Calculated properties

We ran HSE06 on a vacancy of Ga in zinc-blende GaAs (F-43m) (charge -2, spin 1/2, about C3v symmetry, nucleus: As with 4 Ga at 2.45 to 2.48 Å, 4.03 Å from the atom with the most spin, mean of 3 alike) (remark: sensitive to the k-mesh; the isotropic part lacks core polarization; in a test radical the isotropic part was over 25% off the all-electron value) and found that its arsenic-75 hyperfine tensor eigenvalue with the smallest absolute value is 10.2 MHz, its ⁷⁵As principal hyperfine coupling constant of intermediate magnitude is 11.2 MHz and its largest-magnitude principal value of the ⁷⁵As hyperfine tensor is 61.9 MHz.

When As on Si's site next to N on O's site in alpha-quartz SiO2 (P3221) (charge -1, spin 1/2, about C1 symmetry, nucleus: As with 1 N at 1.70 Å and 3 O at 1.80 to 1.95 Å, part of the defect and with the most spin) is calculated with HSE06 (remark: this charge is never the stable one; the isotropic part lacks core polarization; in a test radical the isotropic part was over 25% off the all-electron value), the arsenic-75 hyperfine tensor eigenvalue with the smallest absolute value is 3545 MHz, the ⁷⁵As principal hyperfine coupling constant of intermediate magnitude is 3579 MHz and the largest-magnitude principal value of the ⁷⁵As hyperfine tensor is 3870 MHz.